Formula; Case; Method; Remark; Lattice thermal conductivity at 300 K (with only the defect's mass change) [W/(m K)]; Lattice thermal conductivity at 300 K (with only the defect's force-constant change) [W/(m K)]
cubic diamond (C); O at a substitutional site, q = -1, S = 1/2, n_def = 1 × 10²⁰ cm⁻³, no scattering by free electrons or holes; r²SCAN + T-matrix and Boltzmann transport; "this method missed its lab check on dopants that give free carriers; leaves out scattering by the defect's spin or reorientation; rough, as its spin state depends on the k-points"; 1990; 727